DFT results

crystal, symmetry, case, method, remark, result
orthorhombic WMoS4 (tungsten molybdenum sulfide), Pmmn, "isolated sheet, 1-layer-thick film", PBE+D3(BJ), -, mean nearest-neighbour distance 2.405 Å; thickness excluding van der Waals radii 3.145 Å; a-axis lattice constant 3.156 Å; unit cell dimension b 5.467 Å
orthorhombic W2MoSi6 (tungsten molybdenum silicide), Fmmm, "(110) surface, 7.8 Å thin film", DFT (PBEsol), -, mean nearest-neighbour distance 2.463 Å; distance between the top and bottom atomic planes of the slab 7.314 Å; minimum distance between any two atoms 2.355 Å
monoclinic TiAl4 intermetallic, C2/m, "(100) surface, 7.2 Å thin film", DFT (PBE), -, mean nearest-neighbour distance 2.739 Å; distance between the top and bottom atomic planes of the slab 6.394 Å; minimum distance between any two atoms 2.686 Å
monoclinic In2TeSe, Cm, "isolated sheet, 1-layer-thick film", r2SCAN+D3(BJ), -, mean nearest-neighbour distance 2.700 Å; thickness excluding van der Waals radii 5.716 Å; a-axis lattice constant 4.171 Å; unit cell dimension b 7.186 Å
trigonal BaSrZnAs2 (barium strontium zinc arsenide), P3m1, "(11-20) surface, 8.7 Å thin film", DFT (PBEsol), -, mean nearest-neighbour distance 2.743 Å; distance between the top and bottom atomic planes of the slab 7.736 Å; minimum distance between any two atoms 2.322 Å
orthorhombic Cd5S2Se2Te(100) surface, Imm2, 4.3 Å thin film, DFT (PBEsol), -, mean nearest-neighbour distance 2.522 Å; distance between the top and bottom atomic planes of the slab 3.265 Å; minimum distance between any two atoms 2.448 Å
tetragonal InGaBi2 intermetallic, P-4m2, "(001) surface, 4.8 Å thin film", DFT (PBEsol), -, mean nearest-neighbour distance 2.995 Å; distance between the top and bottom atomic planes of the slab 3.610 Å; minimum distance between any two atoms 2.995 Å
tetragonal LiMnPO4(100) surface, I-4, 12.1 Å thin film, DFT (PBEsol), -, mean nearest-neighbour distance 1.664 Å; distance between the top and bottom atomic planes of the slab 11.46 Å; minimum distance between any two atoms 1.518 Å
MgZnSe2, P63mc, "(10-10) surface, 3.6 Å film", DFT (PBE), -, mean nearest-neighbour distance 2.426 Å; distance between the top and bottom atomic planes of the slab 2.482 Å; minimum distance between any two atoms 2.387 Å
rhombohedral Hg4ZnS5 (mercury zinc sulfide), R3m, "(11-20) surface, 4.2 Å thin film", DFT (PBE), -, mean nearest-neighbour distance 2.431 Å; distance between the top and bottom atomic planes of the slab 2.534 Å; minimum distance between any two atoms 2.267 Å
orthorhombic MnFeNi2 intermetallic, Pmmm, "(110) surface, 6.0 Å thin film", DFT (PBEsol), not the ground state, mean nearest-neighbour distance 2.427 Å; distance between the top and bottom atomic planes of the slab 4.455 Å; minimum distance between any two atoms 2.408 Å
Al2CO, P-6m2, "(11-20) surface, 3.5 Å film", DFT (PBEsol), -, mean nearest-neighbour distance 1.901 Å; distance between the top and bottom atomic planes of the slab 2.368 Å; minimum distance between any two atoms 1.868 Å
trigonal TiMoC (titanium molybdenum carbide), P3m1, "(11-20) surface, 4.5 Å thin film", DFT (PBE), -, mean nearest-neighbour distance 2.040 Å; distance between the top and bottom atomic planes of the slab 2.996 Å; minimum distance between any two atoms 2.006 Å
AgCuAl, R3m, "(11-20) surface, 7.2 Å film", DFT (PBE), -, mean nearest-neighbour distance 2.553 Å; distance between the top and bottom atomic planes of the slab 5.835 Å; minimum distance between any two atoms 2.426 Å
bcc Mo(111) surface, -, 4.6 Å thin film, DFT (PBE), -, mean nearest-neighbour distance 2.470 Å; distance between the top and bottom atomic planes of the slab 3.123 Å; minimum distance between any two atoms 2.408 Å
monoclinic KMnS2 (potassium manganese sulfide), C2/c, "(001) surface, 12.2 Å thin film", DFT (PBE), -, mean nearest-neighbour distance 2.451 Å; distance between the top and bottom atomic planes of the slab 11.47 Å; minimum distance between any two atoms 2.116 Å
tetragonal IrPd2NiGe2 (iridium palladium nickel germanide), P-4m2, "(001) surface, 6.4 Å thin film", DFT (PBEsol), -, mean nearest-neighbour distance 2.542 Å; distance between the top and bottom atomic planes of the slab 4.235 Å; minimum distance between any two atoms 2.498 Å
In2GaAl2As5, R3m, "(11-20) surface, 8.3 Å film", DFT (PBEsol), -, mean nearest-neighbour distance 2.479 Å; distance between the top and bottom atomic planes of the slab 7.093 Å; minimum distance between any two atoms 2.427 Å
hexagonal AuCuSn2 intermetallic, P-6m2, "(11-20) surface, 4.2 Å thin film", DFT (PBEsol), -, mean nearest-neighbour distance 2.568 Å; distance between the top and bottom atomic planes of the slab 2.607 Å; minimum distance between any two atoms 2.398 Å
VTiTaC3, I4mm, "(110) surface, 4.3 Å film", DFT (PBEsol), -, mean nearest-neighbour distance 2.057 Å; distance between the top and bottom atomic planes of the slab 2.252 Å; minimum distance between any two atoms 1.972 Å
MnP-type PdGe(010) surface, Pnma, 3.6 Å thin film, DFT (PBEsol), -, mean nearest-neighbour distance 2.503 Å; distance between the top and bottom atomic planes of the slab 2.704 Å; minimum distance between any two atoms 2.503 Å
cubic MgLiBi intermetallic, F-43m, "(110) surface, 4.6 Å thin film", DFT (PBEsol), "doubtful: the cells may differ in a second way, such as a distortion that only some of them made, so their differences needn't come from the stated change", mean nearest-neighbour distance 2.827 Å; distance between the top and bottom atomic planes of the slab 3.043 Å; minimum distance between any two atoms 2.821 Å
orthorhombic LaSeBr(010) surface, Pnma, 6.8 Å thin film, DFT (PBE), -, mean nearest-neighbour distance 2.933 Å; distance between the top and bottom atomic planes of the slab 7.465 Å; minimum distance between any two atoms 2.821 Å
hexagonal WSiC2(11-20) surface, P63mc, 4.6 Å thin film, DFT (PBEsol), -, mean nearest-neighbour distance 1.874 Å; distance between the top and bottom atomic planes of the slab 3.206 Å; minimum distance between any two atoms 1.818 Å
Fe2RhCo, Cmcm, "(001) surface, 4.1 Å film", DFT (PBE), -, mean nearest-neighbour distance 2.409 Å; distance between the top and bottom atomic planes of the slab 2.084 Å; minimum distance between any two atoms 2.379 Å
trigonal CdZnS2 (cadmium zinc sulfide), P3m1, "(11-20) surface, 5.9 Å thin film", DFT (PBEsol), -, mean nearest-neighbour distance 2.323 Å; distance between the top and bottom atomic planes of the slab 4.378 Å; minimum distance between any two atoms 2.241 Å
cuprite Cu2O(111) surface, -, 9.8 Å thin film, DFT (PBEsol), -, mean nearest-neighbour distance 1.829 Å; distance between the top and bottom atomic planes of the slab 8.689 Å; minimum distance between any two atoms 1.806 Å
AuAl, -, "(100) film, about 13 Å thick, with Sn for the outermost Al", DFT (PBE), -, mean nearest-neighbour distance 2.632 Å; thickness excluding van der Waals radii 12.52 Å; distance from a substituted site to the nearest host atom in the film 2.890 Å
orthorhombic Co2PdNi intermetallic, Pmmm, "(110) surface, 4.2 Å thin film", DFT (PBEsol), -, mean nearest-neighbour distance 2.399 Å; distance between the top and bottom atomic planes of the slab 2.252 Å; minimum distance between any two atoms 2.347 Å
trigonal Cd3ZnSe4 (cadmium zinc selenide), P3m1, "(11-20) surface, 6.3 Å thin film", DFT (PBEsol), -, mean nearest-neighbour distance 2.518 Å; distance between the top and bottom atomic planes of the slab 4.671 Å; minimum distance between any two atoms 2.372 Å
TaVO5, P21/m, "(010) surface, 9.3 Å film", DFT (PBEsol), -, mean nearest-neighbour distance 1.792 Å; distance between the top and bottom atomic planes of the slab 8.539 Å; minimum distance between any two atoms 1.599 Å
tetragonal BPS4(100) surface, I-4, 13.2 Å thin film, DFT (r2SCAN), -, mean nearest-neighbour distance 1.940 Å; distance between the top and bottom atomic planes of the slab 14.23 Å; minimum distance between any two atoms 1.862 Å